Calculations on NaY2AgSe4 (sodium yttrium silver selenide) (space group P2/m, No. 10) (under uniaxial strain of -1% in the [010] direction) with SevenNet-l3i5 (machine-learned potential) yield an energy difference ΔE with respect to the unstrained lattice of 0.551 meV atom⁻¹ and a σ (uniaxial, tension positive) of -0.694 GPa.

With r²SCAN, we obtain for zinc tin diphosphide (space group P-4m2, No. 115) ((001) plane strained biaxially by -0.8%) an energy difference ΔE with respect to the unstrained lattice of 1.152 meV atom⁻¹ and an average in-plane stress (σxx + σyy)/2 (tensile > 0) of -0.963 GPa.

With PET-OMAD-S (machine-learned potential), we obtain for Mo2LaSi2C (space group P4/mmm, No. 123) (under uniaxial strain of +2.4% in the [110] direction) an energy difference ΔE with respect to the unstrained lattice of 5.360 meV atom⁻¹ and a σ (uniaxial, tension positive) of 4.562 GPa.

Calculations on Ba2Rh2Si3Ge3 (space group C2) (-2.25% uniaxial strain along [001]) with PET-OMAD-S (machine-learned potential) yield an energy difference ΔE with respect to the unstrained lattice of 3.524 meV atom⁻¹ and a σ (uniaxial, tension positive) of -2.584 GPa.